Simulation summary

Within optB88-vdW//rev-vdW-DF2, c-[C(CH<sub>2</sub>)CCHCHCH]* + O* → c-[C(CH)CCHCHCH]* + OH* on Pt(111) (remark: not checked against measurements) is found to have a reaction energy relative to isolated adsorbed species, without coadsorbate interactions of 0.29 eV.

Within r²SCAN on r²SCAN+rVV10 geometries, an m-HfO<sub>2</sub> (010) slab in vacuum (P21/c, 6 cation layers) (NH<sub>3</sub> uptake: 2 per 26 Å² per face) (remark: not checked against measurements) is found to have a γ<sub>surf</sub> (mean of both faces, relative to the crystal and free NH3 at 0 K) of 0.7 J/m², an energy measured from the monoclinic (P21/c) bulk and a reservoir of free NH<sub>3</sub> at 0 K of 199.9 meV per cation and a reaction energy per NH<sub>3</sub> taken up by the bare film (negative if exothermic) of -0.686 eV.

An ordered monolayer of the carboxylic acid C19H38O2 (R-COOH → RCOO* + H*, R = octadecyl, H* on a surface anion) on pristine (-111) facet of monoclinic-phase ZrO<sub>2</sub> was studied in optB88-vdW on rev-vdW-DF2 geometries (remark: not checked against measurements; a small difference, which magnifies errors), where its reaction energy ΔE<sub>r</sub> per molecule inserted into the monolayer (from 2.25 to 4.51 molecules/nm², negative if downhill) equals -3.8 eV.

The reaction Al(C2H5)* + F* + Zn(C2H5)2(g) → Al(C2H5)2* + ZnF(C2H5)(g) at a top Al atom (originally bonded to 5 F) on amorphous AlF<sub>3</sub> (a-AlF<sub>3</sub>) (lateral cell area of 1.39 nm²) was studied in HSE06-D3(BJ)//r²SCAN+rVV10 (remark: not checked against measurements; a state may be metastable; one site of one small amorphous model), where its ΔE<sub>uptake</sub> of the ligand equals 1.68 eV.

A Ni<sub>Ga</sub> center in GaN (ground-state structure at each charge state q) was studied in hybrid DFT (HSE06) (remark: it may have changed its form; not checked against measurements), where its defect level E(0/-1) − E<sub>v</sub>, (001) biaxial strain of -2% equals 1.693 eV.

30° Shockley partial dislocation with an Al interstitial in Si in Fd-3m (Burgers vector 1/6⟨112⟩, line along ⟨110⟩, glide plane (111), core structure: glide set, with its core atoms paired along the line, one defect per 15.4 Å of line) was studied in DFT (r2SCAN), where its shortest interatomic distance to Al at the core in charge state +1 equals 2.64 Å, its net atomic charge of Al at the dislocation core from Löwdin population analysis, charge state +1 equals 0.26 e, its lowest-energy site to core center distance (q = +1) equals 0.6 Å and its ΔV/V (Voronoi) of its most favorable site in the clean core (q = +1) equals 4.4 %.

Within r²SCAN+rVV10, polar orthorhombic (Pca21) ZrO2 with Ge on 3.12% of the cation sites (stress-free, one quasi-random Zr31GeO64 cell, uniform polarization reversal with the polar and spacer layers swapping roles) is found to have a transition-state cell volume normalised by the number of cation sites of 33.92 Å^3 and a computed electronic band gap (at the transition state) of 4.6 eV.

Within DFT (r2SCAN), interstitial H in amorphous In-Ga-Zn oxide (In:Ga:Zn = 1:2:1) (charge +1, as a hydroxyl whose O is bonded to Ga at 1.87 Å, In at 2.13 Å, with the next O 1.65 Å from H) (remark: a learned potential made the glass; this method's wavenumbers just missed their lab check) is found to have a harmonic O–H stretch wavenumber of 2995 cm⁻¹, an O-H bond length of 1.001 Å and a Bader charge of the hydrogen atom of 0.63 e.

A V<sub>Ga</sub> center in GaAs (charge 0, spin 3/2, about C3v symmetry, nucleus: As with 4 Ga at 2.45 to 2.47 Å, 4.02 Å from the atom with the most spin, mean of 3 alike) was studied in r²SCAN on HSE06 geometries (remark: rough, as it's sensitive to the k-mesh), where its eQV_zz/h at the ⁷⁵As nucleus equals 17.2 MHz.

Within CCSD(T)//PBE0-D3(BJ), the gas-phase reaction WBr5 + SiH4 → WHBr4 + SiH3Br (remark: not checked against measurements; spin-orbit coupling is treated only roughly) is found to have an enthalpy of activation at 298 K (one step, relative to separated reactants) of 57.9 kJ/mol.

the gas-phase abstraction YCl3 + H → YCl2 + HCl was studied in transition-state theory with Eckart tunneling on ωB97M-V//ωB97X-D3(BJ) (remark: not checked against measurements), where its log10(k<sub>∞</sub>/cm³ molecule⁻¹ s⁻¹) at 100 °C equals -19.2, its log10(k<sub>∞</sub>/cm³ molecule⁻¹ s⁻¹) at 200 °C equals -16.9, its log10(k<sub>∞</sub>/cm³ molecule⁻¹ s⁻¹) at 300 °C equals -15.5 and its log10(k<sub>∞</sub>/cm³ molecule⁻¹ s⁻¹) at 400 °C equals -14.5.

an N DB with two Si back bonds and one Ga back bond near the Si<sub>3</sub>N<sub>4</sub>/GaN interfaces on the polar faces (1.5 Å into the amorphous Si3N4 from interface 1, the Ga face, (0001), of GaN against Si3N4, total charge 0, reaction: N-H → bare N + H on a nearby anion) was studied in RPBE (remark: one path at one site in one model; not checked against measurements), where its forward energy barrier equals 0.31 eV, its reverse reaction barrier equals 0.19 eV and its reaction energy (negative = exothermic) equals 0.13 eV.

Within HSE06+D3(BJ)//r²SCAN+rVV10, a 2-atom W cluster on monolayer WSe2 (lowest form found, unreacted with the surface) (remark: the same calculation in r2SCAN+rVV10 missed its lab check; rests on an intact structure that is metastable against reacting with the surface) is found to have an island binding energy per atom with respect to well-separated adatoms (> 0 if bound) of 1.40 eV, an E<sub>detach</sub> (one atom to an isolated adatom) of 2.80 eV and a binding energy per atom relative to free atoms (positive = bound) of 2.79 eV.

A Si atom (bonded to 1 O at 1.66 Å and 3 Si at 2.33 to 2.43 Å; 5.1 Å from the defect's centre; 0.5 Å into the Si from the Si/SiO2 interface at the channel's upper face) at interstitial H (charge +1; 0.9 Å into the Si from the Si/SiO2 interface at the channel's upper face) in a stack of HfO<sub>2</sub> on Si(001) with an interfacial SiO<sub>2</sub> layer was studied in r²SCAN ΔSCF on HSE06 geometries (remark: atoms' shifts narrowly missed their lab check; one small model of the interface; the frozen core made Si's shifts 12% too large in test molecules), where its Si 2p XPS chemical shift from the mean binding energy inside the defect-free silicon equals 1.40 eV.

Within r²SCAN+rVV10, one Al atom on free-standing monolayer 1H-MoS2 with one S vacancy in the upper face, at 4% biaxial tension (at the transition state for passing through) is found to have a sheet distortion energy (E<sub>dist</sub>) of 4.47 eV.

Within CCSD(T)//ωB97X-D3(BJ), gaseous SeH(iPr) (name: hydrido(isopropyl)selenium) (remark: not checked against measurements; not a one-electron transition, so may not be a spectrum's first strong band; the ion is at best metastable) is found to have a VDE (anion optimizes to a loose complex of fragments) of 2.31 eV.

Within DFT (r2SCAN), an O atom (bonded to 2 Ga and 1 Zn at 1.83 to 2.02 Å) in a-Ga-Zn-O (cation ratio Ga:Zn = 2:1) (quenched sample no. 1, free of defects) (remark: such values missed their lab check; a learned potential made the glass) is found to have a C_Q (e²qQ/h) of ¹⁷O of 6.16 MHz and an asymmetry η<sub>Q</sub> of the quadrupole coupling tensor of 0.20.

the gas-phase dissociation SnCl4(py) → SnCl4 + pyridine (py: pyridine) was studied in PBE0-D3(BJ)//ωB97X-D3(BJ) (remark: not checked against measurements), where its bond dissociation energy at 0 K equals 0.67 eV.

N interstitial at the asymmetric 70° (10 -6 -4 1)/(8 -6 -2 -9) grain boundary in hcp Ru (ML-potential energy ranking 118 of 130 (1 = lowest energy), solute loading 0.99 atoms per nm²) was studied in PBEsol + Landauer transport (remark: the same calculation in r2SCAN missed its lab check on pure metals' clean boundaries), where its increase in resistance-area product over the clean boundary equals 0.072 fΩ m², its specific resistance equals 0.834 fΩ m², its mean electron reflectivity seen from the (10 -6 -4 1) grain equals 53.9 %, its mean electron reflectivity seen from the (8 -6 -2 -9) grain equals 59.5 % and its specific Landauer conductance (per unit area) equals 0.6798 ×10¹⁵ S/m².

Bis(ethylcyclopentadienyl)ruthenium adsorbed on a full inhibitor layer of 3-hexyne (bound by hexyne → C6H9* + ½ H2; 3.4 per nm²), less one molecule per cell, on bare cobalt(0001) (lateral cell area: 1.47 nm²) was studied in optB88-vdW//r²SCAN+rVV10 (remark: not checked against measurements), where its non-dissociative adsorption energy (negative if bound) equals -1.00 eV.

polar o-ZrO<sub>2</sub> with 6.25% of the cations replaced by Be and 3.12% of the O sites left vacant as compensation (relaxed lattice parameters and positions (zero stress), one Zr<sub>30</sub>Be<sub>2</sub>O<sub>62</sub> SQS, no configurational averaging) was studied in r²SCAN+rVV10, where its density (ρ) equals 5.732 g/cm³ and its ω<sub>eff</sub> of the polar phonons equals 313 cm⁻¹.

MoCl5 adsorbed on a full inhibitor layer of acetylacetone (enol) (bound by Hacac + OH* → C5H7O2* + H2O; 2.8 per nm²) on wurtzite CoO(0001) with 5.7 bridging OH per nm² (a model of cobalt's native oxide) (1.40 nm² cell) was studied in HSE06-D3(BJ)//r²SCAN+rVV10 (remark: not checked against measurements; a surface atom is drawn up, over an unknown barrier; includes a rearrangement of the surface), where its non-dissociative adsorption energy (negative if bound) equals -3.68 eV.

aqueous [TiF(H2O)5]³⁺ (octahedral, singlet) was studied in B3LYP-D4/C-PCM with no outer waters, where its maximum harmonic frequency ω<sub>max</sub> equals 3776 cm⁻¹.

Within DFT-PBEsol, wurtzite AlN with Lu on 8.33% of the cation sites ((0001) film at -2% biaxial strain, one quasi-random Al44Lu4N48 cell, uniform polarization reversal through the layered hexagonal structure) (remark: not checked against measurements) is found to have a ferroelectric switching barrier of 525.4 meV per formula unit, an energy of the switched state referenced to the as-built state, dopants staying on the same sites of 0.2 meV per formula unit and a spontaneous polarization P<sub>s</sub> (half the switched charge along c) of 137.6 μC/cm².

The reaction [S]* + HfCpCl3 → Cl* + [S]Hf(C5H5)Cl2* (HfCpCl3 = trichloro(cyclopentadienyl)hafnium) at a full inhibitor layer of butanethiol (bound by BuSH → C4H9* + S* + ½ H2; 2.7 per nm²) on bare tungsten(110) (lateral cell area: 1.48 nm²) was studied in rev-vdW-DF2//r²SCAN+rVV10 (remark: not checked against measurements), where its final-state energy with products adsorbed, relative to reactants at infinite separation equals -0.24 eV.

the reaction cyclo[CH(SiI)CHCHCHCH]* → cyclo[CH(Si)CHCHCHCH]* + I* on Si-terminated hexagonal MoSi2(10-11) was studied in optB88-vdW//rev-vdW-DF2 (remark: the same calculation in rev-vdW-DF2 missed its lab check), where its activation barrier relative to the adsorbed reactant equals 0.48 eV.

A Ba<sub>In</sub> center in ZnInGaO<sub>4</sub> in R3m (each chemical potential set to the energy per atom of the pure element) was studied in rev-vdW-DF2 with HSE06 band edges (remark: not checked against measurements), where its E<sub>form</sub> (E<sub>F</sub> at midgap) equals 0.56 eV and its preferred defect charge q with the electron chemical potential at mid-gap equals -1 e.

Within transition-state theory on r²SCAN+rVV10, the reaction O-H* + MoO2Cl2 → O-MoO2Cl* + HCl at a full inhibitor layer of butanoic acid (bound by nPrCOOH + OH* → C4H7O2* + H2O; 3.4 per nm²) on amorphous SiO2 with 4.1 OH per nm² (1.45 nm² cell, gas at 10 Pa) (remark: not checked against measurements; an unconfirmed saddle; one patch of a glass that a learned potential made; the slab has a lower form; with estimated vibrations) is found to have an activation energy of the reaction from the adsorbed state, from the local Arrhenius slope at 400 °C of 1.59 eV, a log10 of the prefactor of the reaction from the adsorbed state in s⁻¹ at 400 °C of 13.2, a log10 k<sub>fwd</sub> (k<sub>fwd</sub> in s⁻¹, adsorbed reactant) at 400 °C of 1.3, a log10(k<sub>rev</sub>/s⁻¹) at 400 °C of 12.1 and a log10 of the reaction probability per impingement at T = 400 °C of -10.9.

Within rev-vdW-DF2, the surface reaction SiHCl<sub>2</sub>_ads → SiCl<sub>2</sub>_ads + H_ads on single-crystal Mo(110) (remark: not checked against measurements) is found to have a reaction energy relative to isolated adsorbed species, without coadsorbate interactions of -0.23 eV.

the gas-phase dissociative ionization e⁻ + Si(nBu)F2 → SiF2⁺ + nBu + 2 e⁻ was studied in CCSD(T)//ωB97X-D3(BJ) (remark: not checked against measurements), where its 0 K thermochemical limit for the reaction equals 12.39 eV.

Within B3LYP-D4/C-PCM, the aqueous oxidation of the Si-Si bond of Si(GeH3)(SiH3)(OH)-SiH3 (a cluster model of SiGe) by peracetic acid (3 further explicit waters, etchant at 1 mol/L, multistep oxidation) (remark: this method missed its lab check) is found to have a ΔG(lower → upper point) at T = 25 °C using the barrier-determining pair from ωB97M-V of 79.2 kJ/mol.

An As<sub>B</sub> center in BN in F-43m (defect charge +2, concentration 1e20 cm⁻³, carrier-phonon scattering not included) was studied in r²SCAN + T-matrix and Boltzmann transport (remark: this method missed its lab check on dopants that give free carriers; the defect's scattering is probably a little low), where its average phonon-defect scattering rate at 3 THz equals 0.79 ns⁻¹, its average phonon-defect scattering rate at 4 THz equals 3.2 ns⁻¹, its average phonon-defect scattering rate at 6 THz equals 43 ns⁻¹, its average phonon-defect scattering rate at 8 THz equals 530 ns⁻¹, its average phonon-defect scattering rate at 12 THz equals 110 ns⁻¹ and its average phonon-defect scattering rate at 16 THz equals 87 ns⁻¹.